{"formula": "amorphous In-Zn-O with In:Zn = 2:1", "case": "O atom (bonded to 4 In and 1 Zn; 3.38 Å from the defect) at interstitial H (charge +1; as a hydroxyl; nearest metals Zn at 2.4 Å, Zn at 2.5 Å, In at 2.6 Å, Zn at 2.6 Å and Zn at 3.0 Å)", "xc": "r²SCAN", "remark": "such values missed their lab check; a learned potential made the glass; the sign means little, as η is near 1", "oxygen-17 quadrupolar coupling C_Q [MHz]": -1.05, "EFG asymmetry parameter η": 0.91}
{"formula": "amorphous Ga-Zn-O with Ga:Zn = 1:2", "case": "O atom (bonded to 4 Zn; 3.34 Å from the defect) at interstitial H (charge +1; as a hydroxyl; nearest metals Zn at 2.3 Å, Zn at 2.4 Å, Ga at 2.6 Å, Zn at 2.7 Å and Zn at 3.1 Å)", "xc": "LAK on r2SCAN geometries", "remark": "such values missed their lab check; a learned potential made the glass; includes a lasting rearrangement of the glass; the sign means little, as η is near 1", "oxygen-17 quadrupolar coupling C_Q [MHz]": -1.58}